Computed values

We ran transition-state theory on r²SCAN+rVV10 on the reaction Ti(NMe2)4 → C8H23N4Ti* + H* (by C-H scission; Ti(NMe2)4 = tetrakis(dimethylamido)titanium) on bare Ru(0001) surface (1.01 nm² cell, gas at 10 Pa) (remark: this method missed its lab check on sticking probabilities; crowded by its periodic images) and found that its Arrhenius activation energy of the reaction from the adsorbed state (250 °C) is 0.29 eV, its log10 of the prefactor of the reaction from the adsorbed state in s⁻¹ (250 °C) is 13.1, its log10 of the rate constant of the reaction from the adsorbed state in s⁻¹ (250 °C) is 10.3, its log10 of the reverse rate constant in s⁻¹ (250 °C) is 3.4 and its log10 of the reaction probability per collision (250 °C) is 0.0.